With PET-OMat-S (machine-learned potential), we obtain for NiMo (space group P4/mmm) a lowest optical-branch frequency at the BZ center (negative for an imaginary mode) of 176.2 cm-1. With GGA-PBEsol, we obtain for dhcp Al ((0001)-plane biaxial strain: +2%) a lowest optical-branch frequency at the BZ center (negative for an imaginary mode) of 88.97 cm-1. Calculations on BN (space group Fmm2) (at 4 GPa) with GFN1-xTB (tight binding) yield a lowest optical-branch frequency at the BZ center (negative for an imaginary mode) of 617.7 cm-1. Calculations on ordered In0.5Ga0.5Se (space group R3m) ((0001)-plane biaxial strain: +3%) with PBE+D3(BJ) yield a lowest optical-branch frequency at the BZ center (negative for an imaginary mode) of 46.02 cm-1. With PET-OMat-S (machine-learned potential), we obtain for CdMnZnSe3 (space group Imm2) (remark: not the ground state) a lowest optical-branch frequency at the BZ center (negative for an imaginary mode) of 45.46 cm-1. Calculations on CoCuSbP (space group P3m1) with SevenNet-0 (machine-learned potential) yield a lowest optical-branch frequency at the BZ center (negative for an imaginary mode) of 48.53 cm-1. Calculations on TiPtSi (space group Pnma) ((010)-plane biaxial strain: -2%) with PET-MAD-S 1.6 (machine-learned potential) yield a lowest optical-branch frequency at the BZ center (negative for an imaginary mode) of 72.34 cm-1. With PBE+D3, we obtain for ordered Ge0.5Sn0.5O (space group P4mm) (under 2 GPa pressure) a lowest optical-branch frequency at the BZ center (negative for an imaginary mode) of 93.79 cm-1. With vdW-DF-cx, we obtain for GaAs (uniaxial strain ε = -1% along [111]) a lowest optical-branch frequency at the BZ center (negative for an imaginary mode) of 263.2 cm-1. Calculations on AuHgPbAs2 (space group Cm) with PET-MAD-S 1.6 (machine-learned potential) yield a lowest optical-branch frequency at the BZ center (negative for an imaginary mode) of 13.03 cm-1. Experimentally, Ag3SbS3 (R3c) has a refractive index of 3.1 (pyrargyrite, at 589 nm). With GGA-PBE, we obtain for pyrargyrite (Ag3SbS3) (space group R3c) a lowest optical-branch frequency at the BZ center (negative for an imaginary mode) of 14.61 cm-1, an average electronic part of the relative permittivity of 8.630 and a n∞ (orientational average) of 2.938. With GGA-PBE, we obtain for WMo2 (space group Fmmm) a lowest optical-branch frequency at the BZ center (negative for an imaginary mode) of 127.3 cm-1. Calculations on Al4Te3 (space group R-3m) with PBE+D3(BJ) yield a lowest optical-branch frequency at the BZ center (negative for an imaginary mode) of 60.60 cm-1. With r2SCAN meta-GGA, we obtain for trigonal Se a lowest optical-branch frequency at the BZ center (negative for an imaginary mode) of 92.92 cm-1. When unstrained GaN (P63mc) is measured, the electronic permittivity is 5.35 and the refractive index is 2.6 (near the band-gap wavelength). Calculations on GaN ((0001)-plane biaxial strain: +2%) with GGA-PBEsol yield a lowest optical-branch frequency at the BZ center (negative for an imaginary mode) of 140.1 cm-1, an average electronic part of the relative permittivity of 6.022 and a n∞ (orientational average) of 2.454. With MACE-MPA-0 (machine-learned potential), we obtain for NbAlN2 (space group P-3m1) (under biaxial strain of +2.4% in the (0001) plane, other dimensions fixed) a lowest optical-branch frequency at the BZ center (negative for an imaginary mode) of 130.2 cm-1.